Computed values

formula & space group & system & method & remark & result & observed \\
\hline
Hf2Ti2Mn3Ir & Pmmm & +1.6% biaxial strain in the (100) plane, other dimensions held & r2SCAN meta-GGA & doubtful & magnetic moment 0.2 Bohr magnetons per atom & - \\
Cu$_2$AgSn$_6$ & C2/m, no. 12 & on the lattice of Au2AgSn6 & r2SCAN meta-GGA & - & average nearest-neighbor distance ⟨d$_{NN}$⟩ 2.823 Å; avg. NN distance at the Cu site (9 neighbors) 2.847 Å & - \\
normal spinel Mg2SnO4 & Fd-3m & - & DFT (PBEsol) & - & ρ$_{calc}$ 4.865 g/cm³; average nearest-neighbor distance ⟨d$_{NN}$⟩ 2.006 Å; unit cell dimension a 8.580 Å; avg. NN distance at the Sn site (4 neighbors) 1.976 Å & density 4.74 g/cm³, a = 8.6 Å (H1_1 (spinel type), diffraction) \\
InSbF$_6$ & C2/m, no. 12 & +1.5% uniaxial strain along [100] & HSE06 hybrid DFT & - & unit cell dimension a 10.46 Å; b 6.027 Å; c-axis length 6.010 Å; ρ$_{calc}$ 3.785 g/cm³; average nearest-neighbor distance ⟨d$_{NN}$⟩ 2.099 Å; shortest In–neighbor distance in the first coordination shell 2.087 Å & - \\
Co$_4$Ag$_3$Al & Cm, no. 8 & - & DFT (PBEsol) & - & ρ$_{calc}$ 9.248 g/cm³; average nearest-neighbor distance ⟨d$_{NN}$⟩ 2.485 Å; unit cell dimension a 8.985 Å; b 2.748 Å; c-axis length 8.919 Å; lattice parameter β (conventional cell) 107.0 ° & - \\
Pt$_2$Co$_3$Si$_4$ & P3m1, no. 156 & - & WC & - & calculated band-gap energy 0.0 eV & - \\
YSn$_2$ & Cmcm, no. 63 & - & AM05 & - & calculated band-gap energy 0.0 eV & - \\
BaAg$_2$O$_2$ & I4$_1$/amd, no. 141 & - & DFT-LDA & doubtful: it includes the strain energy of another functional's geometry & enthalpy of formation -1.3 eV per atom & - \\
MgHg$_5$S$_2$Te$_4$ & P3m1, no. 156 & - & PET-OMat-S (machine-learned potential) & - & atomic volume 33 Å³ per atom & - \\
HfMn$_2$Ni$_9$ & P4/mmm, no. 123 & - & PET-OMat-S (machine-learned potential) & without LO-TO splitting & highest phonon wavenumber at q = 0 (without LO–TO splitting) 275 cm^-1 & - \\
GaVO$_4$ & I4$_1$/amd, no. 141 & - & N12-SX & - & absorption edge at α = 10 μm⁻¹ 4.965 eV; optical reflectivity at a wavelength of 589 nm 13.34 %; real part of the complex refractive index at 589 nm 2.151; imaginary refractive index (589 nm) 0.000; real part of the complex refractive index at 193 nm 2.400; imaginary refractive index (193 nm) 0.955 & - \\
Rh$_4$NiCu$_5$ & P3m1, no. 156 & - & r2SCAN meta-GGA & - & calculated band-gap energy 0.0 eV & - \\
NbMoRuCo & F$\bar{4}$3m, no. 216 & +2.4% uniaxial strain along [111] & AM05 & - & magnetic moment 0.1 Bohr magnetons per atom & - \\
MgCdRh8Zn4Ge2 & I4/mmm & - & SevenNet-l3i5 (machine-learned potential) & - & single-crystal elastic constant C44 70.06 GPa; Poisson's ratio from the Hill-averaged bulk and shear moduli 0.396; longitudinal acoustic velocity (polycrystalline average) 4.809 km/s; transverse acoustic velocity v$_T$ in polycrystalline form 1.996 km/s; Debye temperature (elastic) 276.6 K & - \\
Al$_5$P$_2$AsSb$_2$ & Imm2, no. 44 & - & DFT (PBEsol) & - & electron effective mass 0.21 m_0 & - \\
Cs$_2$PoBr$_6$ & Fm$\bar{3}$m, no. 225 & - & HSE06 hybrid DFT & - & calculated direct band gap 3.346 eV & - \\